- LiNa2KO2 [I4mm]: PBEsol density 2.105 g/cm³, mean distance to the nearest neighbour 2.122 Å, lattice constant a 4.152 Å, lattice constant c 11.35 Å, mean distance from the Li site to its 2 nearest neighbours 1.744 Å
- Zn5Hg3S8 [Pm], under uniaxial strain of +1% in the [010] direction: Stillinger-Weber (force field) energy relative to the unstrained cell 0.588 meV/atom, uniaxial stress, positive in tension 0.880 GPa
- Si4CGe3 [Amm2]: PET-OMAD-S (machine-learned potential) volume 18 Å³/atom
- Cd2SSe [P-6m2], (0001) biaxial strain, ε = +2.4%: PBEsol+D3(BJ) volume 21 Å³/atom
- Mo5W3 [C2/m], +4.5% shear, axes [001] and [010]: LDA density of states within about 0.2 eV of the Fermi level 0.543 states/eV per atom
- NiPdPtFe [Pmmm]: PBEsol lattice constant a 3.628 Å, lattice constant b 3.796 Å, lattice constant c 3.810 Å, density 13.17 g/cm³, mean distance to the nearest neighbour 2.625 Å, shortest distance from Pt to its first shell of neighbours 2.625 Å
- Li2HCl [R-3m], under uniaxial strain of +2% in the [1-100] direction: PBEsol energy relative to the unstrained cell 0.708 meV/atom, uniaxial stress, positive in tension 0.855 GPa
- ReMo3S8 [P-6m2]: PBE density of states within about 0.4 eV of the Fermi level 0.269 states/eV per atom
- Al4N3F3 [C2], (001) biaxial strain, ε = -1%: PBE volume 10 Å³/atom
- VMnCS [P3m1], (0001) biaxial strain, ε = +2.4%: PBEsol lattice constant a 2.996 Å, lattice constant c 11.22 Å, density 5.708 g/cm³, mean distance to the nearest neighbour 2.169 Å, shortest distance from C to its first shell of neighbours 2.074 Å, longest distance from C to its first shell of neighbours 2.151 Å
- CO2 (carbon dioxide) [Fd-3m]: LDA density 2.372 g/cm³, mean distance to the nearest neighbour 1.357 Å, lattice constant a 6.270 Å, mean distance from the C site to its 4 nearest neighbours 1.357 Å [lab value: CO2 (solid, Pa-3): density 1.53 g/cm³]
- Rh6ZrCaSi4 [P6/mmm]: MACE-MPA-0 (machine-learned potential) (remark: without LO-TO splitting) highest zone-center phonon 442 cm-1